Calculated properties

[ωB97X-D3(BJ)] gas-phase reaction BF3 + HCl → BClF2 + HF: entropy of reaction at 298 K and 1 bar = 7.9 J/(mol K), change in zero-point energy on reaction = 2.3 kJ/mol
[ωB97M-V/C-PCM//B3LYP-D4] the aqueous cleavage of the Si-N bond of Si(NHSiH3)F2-NHSiH3 (a cluster model of silicon nitride) by HF with H3O⁺, 3 further explicit waters, etchant at 1 mol/L, its parts already together, associative path (remark: this method missed its lab check): Gibbs free energy of the reactant complex relative to the separated reactants at 25 °C = 38.5 kJ/mol, ΔG for forming the first intermediate, an adduct, from the separate reactants at 25 °C = 57.1 kJ/mol, free energy of intermediate 2 (an adduct) with respect to the isolated reactants at 25 °C = -6.8 kJ/mol, relative Gibbs energy of the third transition state (hydrogen transfer, 25 °C, separated reactants = 0) = 9.4 kJ/mol, G(INT3, adduct) − G(separated reactants) at 25 °C = -19.8 kJ/mol, G(INT4, adduct) − G(separated reactants) at 25 °C = -74.7 kJ/mol
[RPBE on rescaled r2SCAN geometries] orthorhombic nickel monosilicide (Pnma, No. 62), freestanding 0.51 nm (100) film, 8 atomic layers, both faces Si-terminated and cut 0.87 Å above the next Ni layer, 300 K, current along [001] (remark: not checked against measurements): G_ball/W = 4.91 G₀/nm, ballistic conductance per unit area = 0.731 ×10¹⁵ S/m², area-normalized ballistic conductance relative to bulk = 1.49, conductivity normalised by its bulk value at the same constant τ = 0.977
[transition-state theory on RPBE with r2SCAN+rVV10's prefactor] one Cu atom adsorbed on two W monolayers grown pseudomorphically on Ta(110) (remark: not checked against measurements; the added element's arrangement is assumed): jump rate per path along the easiest diffusion direction at 25 °C = 7.1e+06 s⁻¹, jump rate per path along the easiest diffusion direction at 100 °C = 7.1e+07 s⁻¹, jump rate per path along the easiest diffusion direction at 250 °C = 9.8e+08 s⁻¹, jump rate per path along the easiest diffusion direction at 400 °C = 4.2e+09 s⁻¹